Computed values

Q: What does r²SCAN+rVV10 give for C32H30Cl2N6Pd in C2, #5?
A: The field gradient Vzz (Cl) is 13.1 ×10²¹ V/m², the field gradient's asymmetry (Cl) is 0.14, the quadrupole coupling size (Cl) is 26.0 MHz and the highest NQR line (Cl) is 13.0 MHz.

Task: estimate the r²SCAN+rVV10 result for Ac2OTe2 in Ibam, #72.
Answer: field gradient Vzz (Te) 7.89 ×10²¹ V/m² and field gradient's asymmetry (Te) 0.07

Task: estimate the r2SCAN meta-GGA result for CaCuF6Mg in P-31c, #163.
Answer: gap slope with pressure -7.6 meV/GPa, calculated gap slope with log volume 0.60 eV, calculated least direct gap slope with log volume 0.58 eV, log moment slope with log volume 0.00 and hydrostatic bulk modulus 79.3 GPa

Q: What does r²SCAN+rVV10 give for Sb5Y4Zr in I4/m, #87?
A: The unscreened plasma energy of free electrons is 3.05 eV, the least unscreened plasma energy over polarisations is 3.00 eV, the lowest plasmon is 15.36 eV, the sunlight absorbed by an opaque piece is 59 %, the daylight through a 10 nm film is 31 % and the width of hyperbolic range is 0.00 eV.

Task: estimate the r2SCAN meta-GGA result for Ca2PdSn6 in Amm2.
Answer: mean Bader basin volume (Ca) 15.4 Å³, mean Bader basin volume (Pd) 24.6 Å³ and mean Bader basin volume (Sn) 31.3 Å³

Task: estimate the r2SCAN meta-GGA result for Ga4IrPdY2 in Amm2, #38.
Answer: electrons per atom (filled shells, Y 4d) 2.0, band centre from the Fermi level (filled shells, Y 4d) -2.57 eV, electrons per atom (filled shells, Ir 5d) 8.0, band centre from the Fermi level (filled shells, Ir 5d) -2.59 eV, electrons per atom (filled shells, Pd 4d) 9.2 and band centre from the Fermi level (filled shells, Pd 4d) -3.60 eV

Task: estimate the r2SCAN meta-GGA result for the 119Sn Mössbauer spectrum of InMgSn2 in Cmcm, #63.
Answer: isomer shift against CaSnO3 or SnO2 (Sn) 2.60 mm/s, quadrupole splitting (Sn) -0.75 mm/s, field gradient Vzz (Sn) 8.70 ×10²¹ V/m² and field gradient's asymmetry (Sn) 0.48

Task: estimate the r2SCAN meta-GGA result for AlInPd6 in P4/mmm, #123.
Answer: mean interband ε2 from 800 to 2500 nm 25